DFT results

compound & symmetry & method & computed E_gap [eV] \\
\hline
CdSiN2 & R3m & r2SCAN & 0.00 \\